Calculated properties

With SG4, we obtain for Ga3LuY3B (Cm) (remark: doubtful: the cell and its end members may not have kept one structure) a ΔE_mix vs. Cm Y3LuB4 and Cm Y3LuGa4 of 131.4 meV atom⁻¹.
Calculations on GaLuY3B3 (Cm) with r²SCAN (remark: doubtful: the cell and its end members may not have kept one structure) yield a ΔE_mix vs. Cm Y3LuB4 and Cm Y3LuGa4 of 188.2 meV atom⁻¹.
With r²SCAN, we obtain for Ga2LuY3B2 (Cm) (remark: doubtful: the cell and its end members may not have kept one structure) a ΔE_mix vs. Cm Y3LuB4 and Cm Y3LuGa4 of 196.8 meV atom⁻¹.